First-principles data

* L10 PtV, +2% uniaxial deformation along [001], cell otherwise fixed: TPSS density of states within about 0.2 eV of the Fermi energy 0.703 states/eV per atom, average band velocity magnitude at E_F 4.617 10⁵ m/s